Calculated properties

Compound	System	Theory	Remark	Result
amorphous SiO2 surface with an OH density of 4.1 nm⁻²	reaction [C6H4N3]* + MoO2Cl2 → Cl* + [C6H4N3]MoO2Cl at a full inhibitor layer of benzotriazole (bound by benzotriazole + OH* → C6H4N3* + H2O; 2.1 per nm²), less one molecule per cell,, 1.45 nm² cell, gas at 10 Pa	transition-state theory on rev-vdW-DF2//r²SCAN+rVV10	not checked against measurements; an unconfirmed saddle; one patch of a glass that a learned potential made; the reference layer relaxed to a lower form; the separated products may be too high; the slab has a lower form; with estimated vibrations	log10 of the net rate per site in s⁻¹ at 250 °C, for this reaction in the absence of competing ones -8.6; log10 of the net rate per site in s⁻¹ at 400 °C, for this reaction in the absence of competing ones -6.8; log10 of the net rate per site in s⁻¹ at 550 °C, for this reaction in the absence of competing ones -5.6
clean (111) surface of copper	reaction [C4H9S]* + TaCl5 → Cl* + [C4H9S]TaCl4 at a full inhibitor layer of butanethiol (bound by BuSH → C4H9S* + ½ H2; 6.1 per nm²), less one molecule per cell,, 1.48 nm² cell, gas at 10 Pa	transition-state theory on rev-vdW-DF2//r²SCAN+rVV10	not checked against measurements; from a constrained structure, not a true saddle; the top may be a constrained point on the way into the layer; with estimated vibrations	log10 of the net rate per site in s⁻¹ at 250 °C, for this reaction in the absence of competing ones -7.4; log10 of the net rate per site in s⁻¹ at 400 °C, for this reaction in the absence of competing ones -5.9; log10 of the net rate per site in s⁻¹ at 550 °C, for this reaction in the absence of competing ones -5.0
amorphous Si3N4 surface with 4.3 NH2 nm⁻² and 4.3 NH nm⁻²	reaction N-H* + MoO2Cl2 → N-MoO2Cl* + HCl at a full inhibitor layer of 2,2,6,6-tetramethyl-3,5-heptanedione (enol) (bound by Hthd + NH2* → C11H19O2* + NH3; 1.7 per nm²), less one molecule per cell,, 1.16 nm² cell, gas at 10 Pa	transition-state theory on optB88-vdW//r²SCAN+rVV10	not checked against measurements; its edge-sharing tetrahedra may be unusually reactive; one patch of a glass that a learned potential made; the reference layer relaxed to a lower form; the slab has a lower form; with estimated vibrations	log10 of the net rate per site in s⁻¹ at 250 °C, for this reaction in the absence of competing ones 1.5; log10 of the net rate per site in s⁻¹ at 400 °C, for this reaction in the absence of competing ones 1.1; log10 of the net rate per site in s⁻¹ at 550 °C, for this reaction in the absence of competing ones 0.9
bare (100) face of TiN	reaction [C6H6N]* + Ru(tmm)(CO)3 → [C6H6N]Ru(tmm)(CO)2* + CO (Ru(tmm)(CO)3 = tricarbonyl(trimethylenemethane)ruthenium) at a full inhibitor layer of aniline (bound by aniline → C6H6N* + ½ H2; 4.5 per nm²), less one molecule per cell,, 1.78 nm² cell, gas at 10 Pa	transition-state theory on rev-vdW-DF2//r²SCAN+rVV10	not checked against measurements; an unconfirmed saddle; with estimated vibrations	log10 of the net rate per site in s⁻¹ at 150 °C, for this reaction in the absence of competing ones -27.6; log10 of the net rate per site in s⁻¹ at 250 °C, for this reaction in the absence of competing ones -22.8; log10 of the net rate per site in s⁻¹ at 350 °C, for this reaction in the absence of competing ones -19.5
bare W(110)	reaction [C2H3O2]* + Hf(NMe2)4 → NMe2* + [C2H3O2]Hf(NMe2)3* (Hf(NMe2)4 = tetrakis(dimethylamido)hafnium) at a full inhibitor layer of acetic acid (bound by AcOH → C2H3O2* + ½ H2; 7.4 per nm²), 1.48 nm² cell, gas at 10 Pa	transition-state theory on r²SCAN+rVV10	not checked against measurements; from a constrained structure, not a true saddle; the final products' energy is unknown; with estimated vibrations	log10 of the net rate per site in s⁻¹ at 150 °C, for this reaction in the absence of competing ones -90.4; log10 of the net rate per site in s⁻¹ at 250 °C, for this reaction in the absence of competing ones -74.4; log10 of the net rate per site in s⁻¹ at 350 °C, for this reaction in the absence of competing ones -63.5
clean (0001) surface of ruthenium	reaction Ru(tmm)(CO)3 → C7H5O3Ru* + H* (by C-H scission; Ru(tmm)(CO)3 = tricarbonyl(trimethylenemethane)ruthenium) at a full inhibitor layer of pivalic acid (bound by tBuCOOH → C5H9O2* + ½ H2; 3.8 per nm²), less one molecule per cell,, 1.57 nm² cell, gas at 10 Pa	transition-state theory on optB88-vdW//r²SCAN+rVV10	not checked against measurements; assumes that the H is carried off; from a constrained structure, not a true saddle; the inhibitors move aside, over an unknown barrier; the top may be a constrained point on the way into the layer; with estimated vibrations	log10 of the net rate per site in s⁻¹ at 150 °C, for this reaction in the absence of competing ones -1.4; log10 of the net rate per site in s⁻¹ at 250 °C, for this reaction in the absence of competing ones -1.5; log10 of the net rate per site in s⁻¹ at 350 °C, for this reaction in the absence of competing ones -1.5
amorphous HfO2 surface with an OH density of 6.7 nm⁻²	reaction O-H* + HfCp(NMe2)3 → O-Hf(C5H5)(NMe2)2* + HNMe2 (HfCp(NMe2)3 = (cyclopentadienyl)tris(dimethylamido)hafnium) at a full inhibitor layer of ethanethiol (bound by EtSH + OH* → C2H5S* + H2O; 3.3 per nm²), less one molecule per cell,, 1.19 nm² cell, gas at 10 Pa	transition-state theory on optB88-vdW//r²SCAN+rVV10	not checked against measurements; a lower path may exist; a spectator ligand has slipped on or left its metal; one patch of a glass that a learned potential made; with estimated vibrations	log10 of the net rate per site in s⁻¹ at 150 °C, for this reaction in the absence of competing ones -8.4; log10 of the net rate per site in s⁻¹ at 250 °C, for this reaction in the absence of competing ones -6.9; log10 of the net rate per site in s⁻¹ at 350 °C, for this reaction in the absence of competing ones -6.9
amorphous Al2O3 surface with an OH density of 7.2 nm⁻²	reaction O-[C3H9Si]* + MoO2Br2 → O-MoO2Br* + [C3H9Si]Br at a full inhibitor layer of (dimethylamino)trimethylsilane (bound by SiMe3(NMe2) + H* → SiC3H9* + C2H7N; 2.7 per nm²), less one molecule per cell,, 1.11 nm² cell, gas at 10 Pa	transition-state theory on ωB97M-V//r²SCAN+rVV10	not checked against measurements; one patch of a glass that a learned potential made; the slab has a lower form; with estimated vibrations	log10 of the net rate per site in s⁻¹ at 250 °C, for this reaction in the absence of competing ones -1.7; log10 of the net rate per site in s⁻¹ at 400 °C, for this reaction in the absence of competing ones -1.0; log10 of the net rate per site in s⁻¹ at 550 °C, for this reaction in the absence of competing ones -0.8
amorphous Ta2O5 with 4.7 OH per nm²	reaction C5H13O2Si* + H* → C3H8 + C2H6O2Si* at a full inhibitor layer of trimethoxy(propyl)silane (bound by Si(nPr)(OMe)3 + H* → SiC5H13O2* + CH4O; 1.6 per nm²), 1.27 nm² cell	transition-state theory on HSE06-D3(BJ)//r²SCAN+rVV10	r2SCAN+rVV10 missed its lab check on layers' densities and losses; one patch of a glass that a learned potential made; the loss may only thin the layer; the slab has a lower form; with estimated vibrations	log10 of the net rate per site in s⁻¹ at 150 °C, for this reaction in the absence of competing ones -8.6; log10 of the net rate per site in s⁻¹ at 250 °C, for this reaction in the absence of competing ones -4.4; log10 of the net rate per site in s⁻¹ at 350 °C, for this reaction in the absence of competing ones -1.6; log10 of the net rate per site in s⁻¹ at 450 °C, for this reaction in the absence of competing ones 0.5
H-passivated Si(100)-2×1 with each dimer atom bonded to one H	reaction Si-H* + HfCp(NMe2)3 → Si-NMe2* + HfH(C5H5)(NMe2)2 (HfCp(NMe2)3 = (cyclopentadienyl)tris(dimethylamido)hafnium), 1.18 nm² cell, gas at 10 Pa	transition-state theory on rev-vdW-DF2//r²SCAN+rVV10	this method missed its lab check on sticking probabilities; a lower path may exist; with estimated vibrations	log10 of the net rate per site in s⁻¹ at 150 °C, for this reaction in the absence of competing ones -9.2; log10 of the net rate per site in s⁻¹ at 250 °C, for this reaction in the absence of competing ones -7.9; log10 of the net rate per site in s⁻¹ at 350 °C, for this reaction in the absence of competing ones -7.0; log10 of the net rate per site in s⁻¹ at 450 °C, for this reaction in the absence of competing ones -6.3
clean (110) surface of molybdenum	reaction benzotriazole → C6H4N3* + H* (by N-H scission), 1.12 nm² cell, gas at 10 Pa	transition-state theory on optB88-vdW//r²SCAN+rVV10	r2SCAN+rVV10 missed its lab check on sticking probabilities; with estimated vibrations	log10 of the net rate per site in s⁻¹ at 150 °C, for this reaction in the absence of competing ones 2.7; log10 of the net rate per site in s⁻¹ at 250 °C, for this reaction in the absence of competing ones 4.2; log10 of the net rate per site in s⁻¹ at 350 °C, for this reaction in the absence of competing ones 4.3; log10 of the net rate per site in s⁻¹ at 450 °C, for this reaction in the absence of competing ones 4.3